We ran r2SCAN+rVV10 on monoclinic (P21/c) HfO2 with C on 12.5% of the cation sites (stress-free, one quasi-random Hf28C4O64 cell) and found that its mean Born effective charge of C is 2.60 e, its mean Born effective charge of Hf is 5.04 e and its mean Born effective charge of O is -2.37 e.